{"compound": "Si(001)-(2×1)-H surface with the in-plane lattice strained +3.0% from its unstrained value", "system": "neutral N atom on Si's site, 2.51 nm² cell", "method": "RPBE//r²SCAN+rVV10", "remark": "r2SCAN+rVV10 missed its lab check; includes a rearrangement of the surface; the dopant has lost some of that site's bonds", "ΔE_seg (L9 → L2), <0 favourable [eV]": -1.00, "E_seg, 9th → 3rd layer, between dimer rows (negative if favorable) [eV]": 0.22, "segregation energy to the 6th atomic layer from the 9th (negative = energetically favored) [eV]": -0.12}